{"compound": "FrOsF6", "space_group": "R-3", "system": "(11-20) surface, 12.1 Å film", "method": "r2SCAN meta-GGA", "valence band maximum below the vacuum level [eV]": 7.25}
{"compound": "RhNbO₄", "space_group": "P2/c", "system": "(001)-oriented surface, 12.8 Å thick film", "method": "HSE06 hybrid DFT", "valence band maximum below the vacuum level [eV]": 6.85}